First-principles data

formula; space group; system; functional; result
tetragonal Ce₂Ir₃PdSi₄; P4̄m2, no. 115; under 5 GPa pressure; DFT-HSE06; "density of electronic states g(E) within roughly 0.2 eV on either side of the Fermi level 0.427 states/eV per atom; spin polarization ratio near the Fermi energy 6.89 %; largest local spin magnetic moment μ_spin 0.927 Bohr magnetons"
Ta; Cccm; -; optB88-vdW; density of electronic states g(E) within roughly 0.2 eV on either side of the Fermi level 0.853 states/eV per atom
Ba2PtNiS6; Fm-3m; -; DFT-PBEsol; density of electronic states g(E) within roughly 0.2 eV on either side of the Fermi level 1.099 states/eV per atom
Fe3B2; P4/mbm; -; DFT-r2SCAN; "density of electronic states g(E) within roughly 0.2 eV on either side of the Fermi level 0.414 states/eV per atom; spin polarization ratio near the Fermi energy -24.43 %; largest local spin magnetic moment μ_spin 2.580 Bohr magnetons"
tetragonal Ir₃Co; I4/mmm, no. 139; uniaxial strain ε = +2% along [001]; PBEsol+SOC; "density of electronic states g(E) within roughly 0.2 eV on either side of the Fermi level 1.219 states/eV per atom; largest local spin magnetic moment μ_spin 0.872 Bohr magnetons; highest atom-resolved orbital moment mL in absolute value 0.011 Bohr magnetons"
orthorhombic CaLaIrZn; Amm2, no. 38; -; r2SCAN+SOC; "density of electronic states g(E) within roughly 0.2 eV on either side of the Fermi level 0.637 states/eV per atom; Fermi-surface average of vF 3.535 10⁵ m/s"
hexagonal TaSiSe₂; P6₃/mmc, no. 194; -; DFT-PBEsol; "density of electronic states g(E) within roughly 0.2 eV on either side of the Fermi level 0.343 states/eV per atom; modulus of rigidity (Hill average) 34.28 GPa; Hill-averaged Young's modulus 89.21 GPa; C11 145.4 GPa; C12 34.48 GPa; C13 27.24 GPa"
Hf5TaAg2; P-4m2; +1.2% uniaxial strain along [001]; DFT-r2SCAN; "density of electronic states g(E) within roughly 0.2 eV on either side of the Fermi level 0.865 states/eV per atom; strain energy 1.982 meV/atom; applied uniaxial stress (σ > 0 for tension) 2.664 GPa"